## SnGe3Se4 in Cm
r2SCAN+rVV10 results
remark: doubtful: the gap is so narrow that the bands may be crossed or inverted
calculated smallest direct gap: 0.076 eV

## lead zirconium titanium oxide (Pb2ZrTiO6) in P4/mmm
DFT (LDA) results
hole mass (harmonic mean over directions): 0.414 m_e

## MnFePt2Ni4 in C2/m, +1.5% uniaxial strain along [001]
DFT-PBE results
longest distance from Fe to its first shell of neighbours: 2.658 Å
mean transverse strain: -0.417 %

## zirconium vanadium nitride (ZrVN2) in Pmm2
DFT-PBE results
formation energy: -1.1 eV per atom

## Ir2CoAl3 intermetallic in C2/m
DFT-PBEsol results
shortest distance from Al to its first shell of neighbours: 2.482 Å
longest distance from Al to its first shell of neighbours: 3.077 Å

## Li2CaGeO4 in I-42m, -0.5% biaxial strain in the (001) plane
DFT-PBEsol results
lowest optical phonon at the zone centre (negative if imaginary): 181.7 cm⁻¹
mean electronic relative permittivity: 3.370

## In2BAlN4 in I-4, +2% biaxial strain in the (001) plane
DFT-PBEsol results
strain normal to the (001) plane: -2.591 %

## Sr2Y2CP2 in P-6m2
DFT-PBEsol results
formation energy: -0.5 eV per atom

## molybdenum vanadium sulfide (MoVS4) in P-6m2, at 1 GPa
vdW-DF-cx results
volume: 17 Å³ per atom

## sodium tungsten selenide (Na2WSe4) in P-62m
MACE-MPA-0 (machine-learned potential) results
remark: without LO-TO splitting
highest zone-center phonon: 208 cm⁻¹

## Au2Bi2PNCl2 in R3m
rVV10 results
volume: 25 Å³ per atom

## gallium tantalum oxide (GaTaO4) in I41/amd
DFT-PBEsol results
remark: without LO-TO splitting
highest zone-center phonon: 923 cm⁻¹